First-principles data

- monoclinic AuAg5O4 [C2/m]: r2SCAN calculated density 8.029 g/cm³, mean NN distance 2.020 Å, unit-cell edge length a 9.482 Å, cell length b 6.441 Å, unit-cell parameter c 6.137 Å, ∠(a, c) of the conventional cell 118.0 deg
- triclinic GaIn7Se6S2 [P1], neutral Ga self-interstitial, 32 atoms per supercell: r²SCAN+D3(BJ) displacement d_max of the most displaced host atom 0.290 Å
- monoclinic Sc3Sb2Te [C2/m], (100)-oriented surface, 14.5 Å thick film: r2SCAN mean NN distance 2.876 Å, slab thickness between the outermost nuclei 12.10 Å, closest atom–atom distance 2.791 Å
- rhombohedral BiTlNaRb [R3m]: LDA (remark: doubtful: it includes the strain energy of another functional's geometry) E_form -0.31 eV per atom
- tetragonal Ga2Cu2Ag [P4/mbm], Pt atom occupying a Cu lattice site, substitution level 1/12: r²SCAN+SOC electronic density of states near the Fermi level (within about 0.4 eV) 0.204 states/eV per atom
- rhombohedral Sc2SbS [R3m], (11-20)-oriented surface, 3.7 Å thick film: r2SCAN electronic density of states near the Fermi level (within about 0.2 eV) 0.623 states/eV per atom
- Hf2ZrNbS8 [Pm]: rVV10 E_form -1.53 eV per atom
- theta-tantalum nitride [P-6m2], Pd atom occupying a Ta lattice site, Pd doping level: 12.5%: HSE06 electronic density of states near the Fermi level (within about 0.4 eV) 0.217 states/eV per atom
- trigonal SnAu2In2 [P-3m1], (10-11)-oriented surface, 10.1 Å thick film: HSE06 (remark: doubtful: it includes the strain energy of another functional's geometry) surface energy σ 0.55 J/m2
- triclinic Al2Au10Sr [P-1], Pt atom occupying an Au lattice site (next to 2 Al, 7 Au and 1 Sr), substitution level 1/20: r2SCAN unit-cell edge length a 5.522 Å, cell length b 6.697 Å, unit-cell parameter c 7.731 Å, average distance from the dopant site to its 10 nearest neighbors 2.913 Å, ΔV/V (per-atom volumes) -0.496 %
- tetragonal Co2Fe3 [I4/mmm], (001)-oriented surface, 21.1 Å thick film: r2SCAN electronic density of states near the Fermi level (within about 0.2 eV) 0.589 states/eV per atom, near-EF spin polarization -54.15 %, largest single-site spin moment (m_max) 3.178 μB
- alpha-sodium metavanadate, (110)-oriented surface, 13.8 Å thick film: SOGGA EA 3.86 eV
- Ba2CuO4 [I4/mmm], (001) surface, 19.1 Å film: WC work function Φ 3.00 eV
- rhombohedral Sb4Te3 [R-3m]: HSE06 computed energy gap between occupied and unoccupied states 0.073 eV
- hcp In [P63/mmc]: HSE06 computed VBM–CBM gap 0.00 eV [experiment: In (phase not stated): band gap = 0 eV (a metal, no gap)]
- AlY, (001)-oriented film, approximately 11 Å thick, with Si on the outermost Al sites: HSE06 computed VBM–CBM gap 0.00 eV